Computed values

- Ti₆RuSb₂ (titanium ruthenium antimonide) (space group P6̄2m, #189): DFT (r2SCAN) average net Bader charge per Ti atom 1.05 e, average net Bader charge per Ru atom -2.66 e, average net Bader charge per Sb atom -1.83 e
- double perovskite NaLa₂IrO₆: DFT (r2SCAN) DOS effective mass m_d* of the conduction band 9.8 m0, effective DOS N_c (T = 300 K) 7.7e+20 per cm³, energy distance to the next-lowest conduction band with the same spin orientation 0.00 eV, hole effective mass m_p* 28 m0, effective hole mass for density of states calculations 14 m0, 300 K effective density of valence-band states N_V 1.3e+21 per cm³
- Tl₅FeBr₈ (thallium iron bromide) (space group I4̄, #82): r²SCAN+U+rVV10 Fe spin moment magnitude (with SOC) 3.88 μ_B
- SrCuSb₂ (strontium copper antimonide) (space group P4/nmm, #129): r²SCAN+rVV10 Fermi-level density of states 0.45 per eV per atom
- Y₂Pd₂Al intermetallic (space group Immm, #71): DFT (r2SCAN) formation energy -0.89 eV/atom
- KCm(NH₂)₄ (space group C2/c, #15): DFT (r2SCAN) average net Bader charge per K atom 0.84 e, mean net Bader charge per curium atom 2.08 e, average net Bader charge per N atom -1.36 e, average net Bader charge per H atom 0.32 e
- Hg2AsBr (space group Pmma): r²SCAN+rVV10 shifted to the HSE06 gap RI at 589 nm (along a) 2.78, b-axis refractive index at 589 nm 4.96, refractive index n_c at 589 nm 3.12
- CaBi₆V₄O₂₀ (calcium bismuth vanadium oxide) (space group P1̄, #2): DFT (r2SCAN) bulk/shear modulus ratio 1.65, longitudinal elastic wave velocity (v_l) 3.74 km s⁻¹, transverse acoustic velocity 2.16 km s⁻¹, average acoustic velocity 2.40 km s⁻¹, Debye temperature 292 K, lower limit of lattice thermal conductivity 0.75 W/mK
- NaEuRhH₆ (sodium europium rhodium hydride) (space group F4̄3m, #216): DFT (r2SCAN) volume 10.9 Å3/atom
- ZrTi₂Ga₅ intermetallic (space group I4/mmm, #139): DFT (r2SCAN) n(Ga 4p) per atom summed over filled states 2.2, gallium 4p band centre (filled states only, Fermi level at zero) -3.63 eV
- Ba3Sn2Sb4 (space group C2/c): r²SCAN+rVV10 conduction-band effective mass 0.50 m0
- CrAmTeO6 (space group P-31c): r²SCAN+U formation energy -2.22 eV/atom
- Sc₆CrSb₂ (scandium chromium antimonide) (space group P6̄2m, #189): DFT (r2SCAN) (remark: metallic, and in good metals electrons carry most of the heat) bulk/shear modulus ratio 1.47, longitudinal elastic wave velocity (v_l) 5.39 km s⁻¹, transverse acoustic velocity 3.22 km s⁻¹, average acoustic velocity 3.56 km s⁻¹, Debye temperature 373 K, lower limit of lattice thermal conductivity 0.81 W/mK
- CaNb(PO₄)₂ (space group C2/m, #12): DFT (r2SCAN) first-neighbor distance r(P–O) 1.49 angstrom, first-neighbor distance r(Nb–O) 1.96 angstrom, first-neighbor distance r(Ca–O) 2.33 angstrom
- Y₃Rh₉Sn₃Ge₂ (yttrium rhodium tin germanide) (space group P6̄2m, #189): DFT (r2SCAN) bulk modulus 163 GPa
- Mg₃Ag₂Zn₇ intermetallic (space group R3̄m, #166): DFT (r2SCAN) wavelength of the reflectance dip 620 nm, minimum reflectance of the dip 73 %
- Ba₂HfSeS₃ (space group Immm, #71): r²SCAN+rVV10 E_above_hull 79 meV/atom, cohesive energy 5.46 eV/atom, density 5.25 g cm⁻³, formation enthalpy with spin-orbit coupling -2.160 eV/atom
- CaNi₂(PO₄)₂ (space group C2/c, #15): r²SCAN+U Ca-site V_zz 2.13 ×10²¹ V/m², quadrupole asymmetry parameter for calcium 0.81, unsigned quadrupole coupling constant (QCC) of Ca 2.10 MHz, highest Ca NQR frequency 0.419 MHz
- CsCu₄S₃ (cesium copper sulfide) (space group P4/mmm, #123): DFT (r2SCAN) formation energy -0.53 eV/atom
- BaMg2Al2 (space group I4/mmm): DFT (r2SCAN) Drude plasma energy ħΩ_p 4.54 eV, Fermi velocity v_F (rms) 6.88 ×10⁵ m/s, interconnect figure of merit ρλ 16.9 ×10⁻¹⁶ Ω m², minimum unscreened plasma frequency 4.09 eV, highest plasma frequency ω_p in any direction 5.33 eV, ρ_0λ along the best axis 13.3 ×10⁻¹⁶ Ω m²
- Ir2NiGa (space group P4/mmm): DFT (r2SCAN) N_5d(E_F) of Ir in states/(eV·Ir atom) 0.61, N_3d(E_F) of Ni in states/(eV·Ni atom) 0.89, N_4s(E_F) of Ga in states/(eV·Ga atom) 0.017, N_4p(E_F) of Ga in states/(eV·Ga atom) 0.043
- Sr₂CdZnO₂Se₂ (space group P3m1, #156): DFT (r2SCAN) m_n* parallel to the (001) plane 0.20 m0, electron effective mass along [001] 0.32 m0
- SrMgCu₄ intermetallic (space group F4̄3m, #216): DFT (r2SCAN) wavelength of the reflectance dip 390 nm, minimum reflectance of the dip 39 %
- Ti2Ni2Al (space group P42/mnm): DFT (r2SCAN) lightness (L*) 81, colour parameter a* 1, b* (CIELAB color) 1, C* 2
- Sc₁₀Sn₄N₃ (scandium tin nitride) (space group I4/mmm, #139), 119Sn Mössbauer spectroscopy: DFT (r2SCAN) average isomer shift relative to CaSnO₃ or SnO₂ 1.67 mm/s
- Mn2PdO6 (space group P-31m): r²SCAN+SOC anisotropy constant K 0.81 MJ/m³, magnetocrystalline energy 0.24 meV per magnetic atom
- Mg4IrGe (space group C2/c): DFT (r2SCAN) lightness (L*) 79, colour parameter a* -2, b* (CIELAB color) 4, C* 4
- Zr₂Pd₂InSb (zirconium palladium indium antimonide) (space group I4̄2d, #122): DFT (r2SCAN) formation energy -0.83 eV/atom
- Sr₃Ir₂C (strontium iridium carbide) (space group C2/c, #15): DFT (r2SCAN) real part of the dielectric function at 633 nm 1.2, Im(ε) at 633 nm 7.6
- AcBeGeH (space group P3m1, #156): DFT (r2SCAN) volume 17.5 Å3/atom
- SnGeF₆ (space group Fm3̄m, #225): DFT (r2SCAN) rate of change of the band gap with pressure -88.0 meV/GPa, calculated slope of E_g versus the natural logarithm of volume 5.14 eV, calculated direct band gap deformation potential ∂E_g,dir/∂ln V 5.04 eV, bulk modulus of elasticity 58.4 GPa
- MgMn3Ru3As4 (space group P-6m2): DFT (r2SCAN) manganese site moment 3.52 μ_B, ruthenium site moment -0.14 μ_B